[LC-ωPBE] a Si dangling bond (backed by two Si and one O) near the interface of SiO2 on Si(001), 1.2 Å into the Si from interface 1, total charge 0, reaction: Si• + HCl → Si-Cl + H (remark: one path at one site in one model; the released atom ends up bonded, not free; an end point may not be fully relaxed; the path dips below its start; not checked against measurements): initial-state energy on the reaction path, measured from the bare neutral dangling bond and isolated HCl = 0.48 eV
[r2SCAN+rVV10] amorphous Al2O3 with 7.2 OH/nm², reaction C3H7Cl2OSi* + H2 → C3H8Cl2OSi + H* at a full inhibitor layer of trichloro(propyl)silane (bound by Si(nPr)Cl3 + H* → SiC3H7Cl2* + HCl; 2.7 per nm²), 1.11 nm² cell (remark: one patch of a glass that a learned potential made; the slab has a lower form): atoms-in-molecules (AIM) charge of the reacting Al atom at the transition state = 2.57 e, atoms-in-molecules (AIM) charge of the reacting O atom at the transition state = -1.53 e
[r2SCAN] Zn at the Ru/TiN coincidence phase boundary, (0001) plane of Ru against the Ti-terminated (111) plane of TiN, substituting on the most open Ru site, one solute atom per 1.01 nm², matched at 16:13 surface cells, rotated by 13.9°, TiN strained by 0.3% and 0.3% (remark: not checked against measurements; an idealized interface, with no sites tried inside the TiN): segregation energy from substitutional solution in bulk ruthenium (negative when the solute is bound) = -0.46 eV
[PBEsol on r2SCAN geometries] an extra Ag atom in amorphous Na2Si2O5, charge +1, mean over cells (remark: not checked against measurements; a learned potential made the glass): barrier for 10 Å migration out of its deepest site = 1.12 eV
[ωB97M-V//ωB97X-D3(BJ)] gaseous TiCl3(OH2), name: aquatrichlorotitanium (remark: not checked against measurements): adiabatic electron affinity (EA_a) = 1.84 eV
[HSE06] GaP, gallium vacancy, charge -1, spin 1, about C3v symmetry, nucleus: Ga with 4 P at 2.36 to 2.37 Å, 4.61 Å from the atom with the most spin, mean of 3 alike: net unpaired spin inside the atomic Voronoi polyhedron = -0.001 electrons, net s-electron spin within the atom's projector augmented-wave sphere = -0.001 electrons, l = 1 component of the spin population in the atom's PAW sphere = -0.002 electrons, d-orbital spin population in the atom's PAW sphere = 0.001 electrons
[PBEsol on r2SCAN+rVV10 geometries] free-standing (110) slab of monoclinic (P21/c) Hf0.5Zr0.5O2 with 8 cation layers, Hf and Zr in alternate planes, bare (remark: not checked against measurements): E_surf (mean of both faces) = 1.4 J/m2, energy with respect to the bulk monoclinic (P21/c) phase = 432.4 meV per cation, relative energy of the parent bulk polymorph, referenced to bulk monoclinic P21/c = 0.1 meV per cation, magnitude of the vacuum-level step across the film = 0.04 eV
[rev-vdW-DF2] solid Mo(C16H20)(Me)2 (C16H20 has SMILES CC(C)(c1ccc[cH-]1)C(C)(C)c1ccc[cH-]1), molecular crystal, space group P21/c, 4 formula units per primitive cell, hypothetical packing copied from the W analogue (remark: this method missed its lab check on differences between like compounds; this functional's sublimation energies depend on the pseudopotentials): ΔE_sub (static, no vibrations) = 118.1 kJ mol⁻¹, sublimation enthalpy at 298 K from the static energy with a −2RT correction = 113.2 kJ mol⁻¹, crystal dissociation energy into unrelaxed monomers = 120.1 kJ mol⁻¹, conformational energy change from the in-crystal to the relaxed gas-phase geometry = -1.9 kJ mol⁻¹
[r2SCAN ΔSCF on r2SCAN+rVV10 geometries] bare (110)-oriented molybdenum surface, surface Mo atom (bonded to 10 Mo, and to 2 O of the adsorbate; 0.1 Å above the adsorbate-free surface's top heavy atom; one of 2 alike) beside reacted RuO4 (split into ORu (on Mo) and 3 × O (on Mo)), coverage 0.89 per nm² (remark: its lab check passed, but had no case like this; other products may be lower): EB(Mo 3d5/2) (EF = 0, calibrated to one experimental line) = 228.16 eV, Mo 3d5/2 CLS relative to the substrate component = 0.26 eV, initial-state Mo 3d5/2 chemical shift referenced to the substrate signal = 0.39 eV, final-state component of the Mo 3d5/2 CLS (referenced to the substrate line) = -0.13 eV
[r2SCAN+rVV10 on rescaled rev-vdW-DF2 geometries] substitutional Hf at the Pt site 1.0 Å below the Si-terminated PtSi(011) surface, axes b < a < c (remark: the same calculation in rev-vdW-DF2 missed its lab check on pure metals): Hf-for-Pt substitution energy vs. solid hafnium and platinum = 0.75 eV, energy of segregation from the corresponding site 4.0 Å deep to this site (negative if favorable) = -0.04 eV
[r2SCAN ΔSCF] amorphous HfO2 between TiN(001) electrodes with 5.2 more O per nm², O atom (bonded to 3 Hf at 2.01 to 2.29 Å; 4.2 Å into the amorphous HfO2 from the electrode's outer plane) in a stack (remark: atoms' shifts narrowly missed their lab check; one small model of the interface; the stack has a lower, rebuilt form; the shift's zero is unsure by a few tenths of an eV): ΔEB(O 1s) relative to the a-HfO2 average taken 3–5.5 Å from the metal electrode = 0.31 eV
[optB88-vdW//rev-vdW-DF2] surface-bound Mo(HF)N on (001)-oriented, Mo/N-terminated beta-phase Mo2N (remark: the same calculation in rev-vdW-DF2 missed its lab check; some starts fell apart, so it may be short-lived): formation energy (reference phases: Mo(s), HF(g), NH3(g), H2(g)) = 0.45 eV
[PBEsol] amorphous SiO2 with 4.1 OH/nm², band of the Si-O stretch of OH bonded to Si (mixed with the motion of the slab's own bonds; the higher in wavenumber of 2 such; one mode per cell) at the reacting site before the step O-H* + SiPh(OMe)3 → O-SiPh(OMe)2* + MeOH, 1.5 nm² cell (remark: not checked against measurements; one small patch, and a learned potential made the glass): infrared intensity per cell for polarization perpendicular to the surface = 52 km/mol
[r2SCAN + transition-state theory with r2SCAN vibrations] Al atom adsorbed on Ca-terminated C15-Al2Ca(311), ideal cut, lowest-energy termination (remark: this method missed its lab check on pure metals' adatoms; a lower path may exist; this ideal face wouldn't be stable in equilibrium): log10 D_defect (cm²/s) at 300 °C, ⊥ [0-11] = -13.2
[r2SCAN-D4/SMD//B3LYP-D4 with 12 explicit outer waters] the aqueous equilibrium [Si(OH)4] + H4SiO4 ⇌ [Si(H3SiO4)(OH)3] + H2O, ligand, in any protonation state: silicate (remark: not checked against measurements, and ωB97M-V/SMD's mean absolute error on binding constants is 1.8 log units; a structure keeps a stray imaginary mode): log10(Keq) at T = 25 °C = -0.1
[ωB97M-V//ωB97X-D3(BJ)] gaseous CuCl, name: copper monochloride: vertical ionisation energy (VIE) = 10.04 eV
[r2SCAN] hydrogen interstitial near the interface of nitrided SiO2 on polar 4H-SiC surfaces, 1.9 Å into the amorphous SiO2 from interface 1, the Si face, (0001), of 4H-SiC against nitrided SiO2, bonded to 1 N at charge +1, bonded to 1 Si at charge -1, Fermi level at the VBM of 4H-SiC, against H2 molecules (remark: one site in one model; not checked against measurements): formation energy (q = +1) = -1.05 eV, formation energy (q = 0) = 2.12 eV, formation energy (q = -1) = 2.62 eV
[DD-PBE0 on HSE06 geometries] h-BN, boron vacancy neighboring a nitrogen vacancy, at the measured lattice, charge -1, spin 1/2, about C2v symmetry: total net spin on boron atoms = 0.01 electrons, total net spin on nitrogen atoms = 0.99 electrons
[RPBE//rev-vdW-DF2] Ti(CH3C(CH2)CH3)I3 adsorbed on Al-terminated γ-TiAl(110) (remark: the same calculation in rev-vdW-DF2 missed its lab check; some starts fell apart, so it may be short-lived): formation energy (reference phases: Ti(s), CH4(g), HI(g), H2(g)) = 0.04 eV
[RPBE on rescaled r2SCAN geometries] CoSi2 (Fm-3m, #225), freestanding 3.1-nm-thick (100)-oriented thin film, 23 atomic layers, both faces Si-terminated, 300 K, current along [011] (remark: not checked against measurements): ballistic conductance per unit width = 31.1 G₀/nm, ballistic conductance per unit cross-sectional area = 0.768 ×10¹⁵ S/m², ballistic conductance per area normalized to the bulk value = 0.980, relative conductivity σ/σ_bulk (constant-τ approximation, same τ for both) = 0.851
[rev-vdW-DF2] Al(CH3) + H → Al + CH4 (all species adsorbed on Al-terminated Al3Ta(110)) (remark: this method missed its lab check; a lower minimum lies just before the saddle): barrier height from the separately adsorbed reactants = 1.37 eV
[HSE06 on r2SCAN+rVV10 geometries] tetragonal (P42/nmc) Hf0.5Zr0.5O2 with Ba on 3.12% of the cation sites and compensating vacancies on 1.56% of the O sites, clamped to the polar phase's (001) plane at -3% biaxial strain, in its own lowest orientation, one quasi-random Zr16Hf15BaO63 cell (remark: not checked against measurements; the tetragonal cell is distorted, and is tetragonal only on average): calculated band gap (counting any defect levels) = 5.6 eV
[B3LYP-D4/C-PCM] the intermediate in the aqueous cleavage of the Si-H bond of Si(OSiH3)3-H (a cluster model of silicon's native oxide) by HF2⁻ with NH4⁺, 3 further explicit waters, etchant at 1 mol/L, its parts already together, associative path; at this point: adduct: length of the Si–H bond to the leaving group = 1.472 Å, interatomic distance between Si and F in the new bond = 1.856 Å, angle subtended at the central atom by the added group and the leaving group = 84 °
[a collision-limit estimate on ωB97M-V//PBE0-D3(BJ)] gas-phase reaction GaH3(PH3) → GaH3 + PH3 (remark: not checked against measurements): maximum possible log10 k∞ at 200 °C, k∞ in s⁻¹ = 11.4, maximum possible log10 k∞ at 300 °C, k∞ in s⁻¹ = 12.1, maximum possible log10 k∞ at 400 °C, k∞ in s⁻¹ = 12.7